compound; case; theory; remark; orientationally averaged static electronic polarizability [Å³]
gaseous Ir(NH2); name: amidoiridium; ωB97M-V without VV10//ωB97X-D3(BJ); not checked against measurements; 8.54
gaseous ZrCl3(NEt2); name: trichloro(diethylamido)zirconium; ωB97M-V without VV10//ωB97X-D3(BJ); not checked against measurements; 21.1
gaseous SnH2(NHMe2); name: (dimethylamine)dihydridotin; ωB97M-V without VV10//ωB97X-D3(BJ); not checked against measurements; 13.3
gaseous MoF5(SH); name: pentafluoro(sulfanyl)molybdenum; ωB97M-V without VV10//ωB97X-D3(BJ); not checked against measurements; 10.8
gaseous Mo(NtBu)2(OH); name: bis(tert-butylimido)(hydroxo)molybdenum; ωB97M-V without VV10//ωB97X-D3(BJ); not checked against measurements; 25.2
gaseous SnMe2F2; name: difluorodimethyltin; ωB97M-V without VV10//ωB97X-D3(BJ); not checked against measurements; 9.23
gaseous W(iPr)F5; name: pentafluoro(isopropyl)tungsten; ωB97M-V without VV10//ωB97X-D3(BJ); not checked against measurements; 12.7
gaseous Ti(NEt2); name: (diethylamido)titanium; ωB97M-V without VV10//ωB97X-D3(BJ); "not checked against measurements; a ground state's spin is unsure"; 24.4